Within HSE06 on r²SCAN geometries, an O atom (bonded to 2 In and 2 Ga at 1.86 to 2.42 Å) in a-InGaZnO4 (low density, 5.24 g/cc) (non-defective cell, melt-quench realization 2) (remark: such values missed their lab check; a learned potential made the glass; the sign means little, as η is near 1) is found to have a quadrupole coupling C_Q of ¹⁷O of 2.75 MHz.
An O atom (bonded to 1 In, 1 Ga and 2 Zn at 1.86 to 2.24 Å) in a-In–Ga–Zn–O with cation ratio In:Ga:Zn = 5:1:6 (non-defective cell, melt-quench realization 3) was studied in r²SCAN with semicore states (remark: such values missed their lab check; a learned potential made the glass), where its quadrupole coupling C_Q of ¹⁷O equals -3.99 MHz.
Within DFT (r2SCAN), an O atom (bonded to 3 In and 1 Zn; 3.67 Å from the defect) at interstitial H (charge +1; as a hydroxyl; nearest metals Zn at 2.4 Å, Ga at 2.5 Å, In at 2.6 Å, In at 2.7 Å and In at 2.7 Å) in a-In–Ga–Zn–O with cation ratio In:Ga:Zn = 2:1:1 (remark: such values missed their lab check; a learned potential made the glass) is found to have a quadrupole coupling C_Q of ¹⁷O of 2.31 MHz and a field-gradient asymmetry η of 0.31.
An O atom (bonded to 1 In, 1 Ga and 1 Zn; 3.36 Å from the defect) at an O vacancy (charge +2; the missing O was bonded to 2 In, 1 Ga and 1 Zn; nearest metals In at 2.0 Å, Zn at 2.2 Å, Ga at 2.3 Å, In at 2.7 Å and Zn at 3.3 Å) in a-In–Ga–Zn–O with cation ratio In:Ga:Zn = 1:3:6 was studied in LAK on r²SCAN geometries (remark: such values missed their lab check; a learned potential made the glass; includes a lasting rearrangement of the glass), where its quadrupole coupling C_Q of ¹⁷O equals 4.02 MHz.
Within DFT (r2SCAN), an O atom (neighbours Ga at 1.86 Å (which has 5 O), In at 2.08 Å (5 O), In at 2.13 Å (6 O), In at 2.48 Å (6 O); 2.78 Å from the defect) at an O vacancy holding two H (charge 0; as two H on metals; the missing O was bonded to 1 In and 2 Ga; nearest metals Ga at 1.8 Å, In at 2.1 Å, Ga at 2.9 Å, Ga at 3.0 Å and Ga at 3.3 Å) in amorphous InGaO_x (In/Ga = 1/1) (remark: such values missed their lab check; a learned potential made the glass; includes a lasting rearrangement of the glass) is found to have a quadrupole coupling C_Q of ¹⁷O of 2.98 MHz and a field-gradient asymmetry η of 0.45.
Within DFT (r2SCAN), an O atom (bonded to 1 In and 2 Ga; 3.48 Å from the defect) at interstitial H (charge +1; as a hydroxyl; nearest metals In at 2.5 Å, In at 2.7 Å, Ga at 3.0 Å, In at 3.2 Å and In at 3.3 Å) in a-In–Ga–Zn–O with cation ratio In:Ga:Zn = 1:4:1 (remark: such values missed their lab check; a learned potential made the glass) is found to have a quadrupole coupling C_Q of ¹⁷O of 6.51 MHz and a field-gradient asymmetry η of 0.33.
Within HSE06 on r²SCAN geometries, an O atom (bonded to 2 In and 1 Ga; 2.86 Å from the defect) at interstitial H (charge +1; as a hydroxyl; nearest metals Ga at 2.4 Å, In at 2.7 Å, Ga at 2.8 Å, In at 2.8 Å and In at 2.8 Å) in amorphous In-Ga-Zn oxide (In:Ga:Zn = 4:2:3) (remark: such values missed their lab check; a learned potential made the glass) is found to have a quadrupole coupling C_Q of ¹⁷O of 5.01 MHz.
An O atom (bonded to 1 In and 3 Zn; 3.10 Å from the defect) at an O vacancy holding two H (charge +2; as one H on metal and a hydroxyl; the missing O was bonded to 3 In; nearest metals In at 2.1 Å, In at 2.2 Å, In at 2.9 Å, Zn at 3.5 Å and In at 3.6 Å) in amorphous In-Zn oxide (In:Zn = 1:5) was studied in HSE06 on r²SCAN geometries (remark: such values missed their lab check; a learned potential made the glass), where its quadrupole coupling C_Q of ¹⁷O equals 1.92 MHz.
Within DFT (r2SCAN), an O atom (bonded to 1 In, 1 Ga and 1 Zn; 3.53 Å from the defect) at an O vacancy (charge 0; the missing O was bonded to 2 In and 2 Zn; nearest metals Zn at 1.7 Å, In at 1.8 Å, In at 2.5 Å, Zn at 2.6 Å and Zn at 3.5 Å) in a-In–Ga–Zn–O with cation ratio In:Ga:Zn = 1:1:2 (remark: such values missed their lab check; a learned potential made the glass) is found to have a quadrupole coupling C_Q of ¹⁷O of 5.06 MHz and a field-gradient asymmetry η of 0.77.
Within HSE06 on r²SCAN geometries, an O atom (of a hydroxyl; neighbours In at 2.16 Å (which has 6 O), In at 2.17 Å (6 O), In at 2.38 Å (5 O); H at 1.003 Å; 1.0 Å from the defect) at interstitial H (charge +1; as a hydroxyl; nearest metals Zn at 2.4 Å, In at 2.7 Å, In at 2.9 Å, In at 2.9 Å and In at 2.9 Å) in a-In–Ga–Zn–O with cation ratio In:Ga:Zn = 5:1:3 (remark: such values missed their lab check; a learned potential made the glass; includes a lasting rearrangement of the glass) is found to have a quadrupole coupling C_Q of ¹⁷O of -4.42 MHz and a field-gradient asymmetry η of 0.69.
Within r²SCAN with semicore states, an O atom (bonded to 2 In and 1 Ga at 1.95 to 2.10 Å) in amorphous In-Ga-Zn oxide (In:Ga:Zn = 3:1:2) (defect-free, quenched sample 1) (remark: such values missed their lab check; a learned potential made the glass) is found to have a quadrupole coupling C_Q of ¹⁷O of 4.83 MHz.
Within DFT (r2SCAN), an O atom (bonded to 1 In, 1 Ga and 1 Zn; 3.04 Å from the defect) at interstitial H (charge +1; as a hydroxyl; nearest metals Zn at 2.4 Å, In at 2.6 Å, In at 2.7 Å, Zn at 2.8 Å and Ga at 2.9 Å) in a-In–Ga–Zn–O with cation ratio In:Ga:Zn = 2:2:1 (remark: such values missed their lab check; a learned potential made the glass) is found to have a quadrupole coupling C_Q of ¹⁷O of 5.53 MHz and a field-gradient asymmetry η of 0.32.
Within LAK on r²SCAN geometries, an O atom (of a hydroxyl; neighbours Zn at 2.12 Å (which has 4 O), In at 2.19 Å (5 O), In at 2.20 Å (6 O); H at 0.982 Å; 0.98 Å from the defect) at interstitial H (charge +1; as a hydroxyl; nearest metals In at 2.5 Å, In at 2.6 Å, Zn at 2.8 Å, In at 3.1 Å and Ga at 3.3 Å) in a-In–Ga–Zn–O with cation ratio In:Ga:Zn = 10:1:1 (remark: such values missed their lab check; a learned potential made the glass) is found to have a quadrupole coupling C_Q of ¹⁷O of -5.92 MHz and a field-gradient asymmetry η of 0.42.
An O atom (bonded to 4 In; 2.85 Å from the defect) at an O vacancy (charge 0; the missing O was bonded to 3 In; nearest metals In at 1.7 Å, In at 1.8 Å, In at 2.2 Å, In at 3.2 Å and Ga at 3.6 Å) in a-In–Ga–Zn–O with cation ratio In:Ga:Zn = 3:1:1 was studied in LAK on r²SCAN geometries (remark: such values missed their lab check; a learned potential made the glass), where its quadrupole coupling C_Q of ¹⁷O equals 1.82 MHz.
An O atom (bonded to 1 In and 2 Zn; to 2 In and 2 Zn without the defect; 3.11 Å from the defect) at an O vacancy holding two H (charge +2; as one H on metal and a hydroxyl; the missing O was bonded to 1 In and 3 Zn; nearest metals Zn at 1.7 Å, Zn at 2.2 Å, Zn at 2.2 Å, In at 2.5 Å and Zn at 3.0 Å) in a-In–Ga–Zn–O with cation ratio In:Ga:Zn = 2:1:3 was studied in HSE06 on r²SCAN geometries (remark: such values missed their lab check; a learned potential made the glass), where its quadrupole coupling C_Q of ¹⁷O equals -3.95 MHz.
Within HSE06 on r²SCAN geometries, an O atom (bonded to 1 In and 3 Zn at 1.96 to 2.18 Å) in amorphous InZnO_x (In/Zn = 1/3) (non-defective cell, melt-quench realization 1) (remark: such values missed their lab check; a learned potential made the glass; the sign means little, as η is near 1) is found to have a quadrupole coupling C_Q of ¹⁷O of 1.71 MHz.
Within HSE06 on r²SCAN geometries, an O atom (bonded to 2 In and 2 Ga; 3.60 Å from the defect) at an O vacancy holding two H (charge 0; as two H on metals; the missing O was bonded to 2 In, 1 Ga and 1 Zn; nearest metals Ga at 2.0 Å, In at 2.4 Å, Zn at 2.4 Å, In at 2.5 Å and In at 3.2 Å) in a-In–Ga–Zn–O with cation ratio In:Ga:Zn = 4:1:1 (remark: such values missed their lab check; a learned potential made the glass) is found to have a quadrupole coupling C_Q of ¹⁷O of 2.34 MHz.
An O atom (bonded to 3 Ga at 1.88 to 1.91 Å) in am-Ga2O3 (non-defective cell, melt-quench realization 4) was studied in LAK on r²SCAN geometries (remark: such values missed their lab check; a learned potential made the glass), where its quadrupole coupling C_Q of ¹⁷O equals 5.66 MHz.
An O atom (bonded to 1 In and 3 Zn at 1.95 to 2.06 Å) in a-In–Ga–Zn–O with cation ratio In:Ga:Zn = 1:3:2 (non-defective cell, melt-quench realization 1) was studied in LAK on r²SCAN geometries (remark: such values missed their lab check; a learned potential made the glass), where its quadrupole coupling C_Q of ¹⁷O equals -2.84 MHz.
Within LAK on r²SCAN geometries, an O atom (bonded to 3 In and 1 Ga; 3.26 Å from the defect) at interstitial H (charge -1; as a hydroxyl; nearest metals Zn at 2.3 Å, In at 2.6 Å, Ga at 2.7 Å, In at 2.8 Å and Ga at 2.8 Å) in amorphous In-Ga-Zn oxide (In:Ga:Zn = 1:1:4) (remark: such values missed their lab check; a learned potential made the glass; it may ionize in a larger cell; metals trap two of the electrons, and in HSE06 such forms are almost never as stable as charge +1) is found to have a quadrupole coupling C_Q of ¹⁷O of -1.83 MHz.
An O atom (bonded to 4 In; 3.08 Å from the defect) at interstitial H (charge -1; as H on metal; nearest metals In at 1.9 Å, In at 1.9 Å, Zn at 2.8 Å, Zn at 2.9 Å and In at 3.1 Å) in amorphous InZnO_x (In/Zn = 5/1) was studied in DFT (r2SCAN) (remark: such values missed their lab check; a learned potential made the glass; usually not the lowest form at this charge; includes a lasting rearrangement of the glass), where its quadrupole coupling C_Q of ¹⁷O equals 2.90 MHz and its field-gradient asymmetry η equals 0.31.
An O atom (bonded to 2 In and 2 Zn; 3.23 Å from the defect) at an O vacancy holding one H (charge +1; as H on metal; the missing O was bonded to 4 In; nearest metals In at 1.9 Å, In at 2.2 Å, In at 2.5 Å, Zn at 2.9 Å and In at 2.9 Å) in amorphous InZnO_x (In/Zn = 1/2) was studied in LAK on r²SCAN geometries (remark: such values missed their lab check; a learned potential made the glass), where its quadrupole coupling C_Q of ¹⁷O equals 2.26 MHz.
An O atom (bonded to 2 In and 1 Zn; 3.91 Å from the defect) at interstitial H (charge +1; as a hydroxyl; nearest metals In at 2.5 Å, Zn at 2.7 Å, In at 2.8 Å, Ga at 2.9 Å and In at 3.1 Å) in a-In–Ga–Zn–O with cation ratio In:Ga:Zn = 2:1:2 was studied in HSE06 on r²SCAN geometries (remark: such values missed their lab check; a learned potential made the glass), where its quadrupole coupling C_Q of ¹⁷O equals 3.47 MHz.
Within DFT (r2SCAN), an O atom (bonded to 3 In and 2 Zn; to 2 In and 2 Zn without the defect; 2.60 Å from the defect) at an O vacancy holding two H (charge 0; as two H on metals; the missing O was bonded to 4 In; nearest metals In at 2.1 Å, In at 2.2 Å, In at 2.2 Å, In at 2.3 Å and Zn at 3.5 Å) in amorphous InZnO_x (In/Zn = 1/1) (remark: such values missed their lab check; a learned potential made the glass) is found to have a quadrupole coupling C_Q of ¹⁷O of -2.93 MHz and a field-gradient asymmetry η of 0.73.